Computed values

(-111)-oriented monoclinic HfO2 with a hydroxylated surface holding 2.3 terminal OH, 2.3 bridged OH and 2.3 H2O per square nanometre, surface Hf atom (bonded to 6 O, and to O of the adsorbate; 1.9 Å below the adsorbate-free surface's top heavy atom) beside reacted HCOOH (split into CHO2 (on Hf) and H (on O)), adsorbed at an areal density of 0.76/nm²; r²SCAN ΔSCF on r²SCAN+rVV10 geometries (remark: its lab check passed, but had no case like this; other products may be lower; less sure for a transition metal in a compound); ΔBE(Hf 4f7/2) vs. the substrate peak: 0.24 eV; initial-state contribution to the Hf 4f7/2 core-level shift relative to the substrate peak: 0.08 eV; final-state term of ΔEB(Hf 4f7/2) relative to the substrate peak: 0.16 eV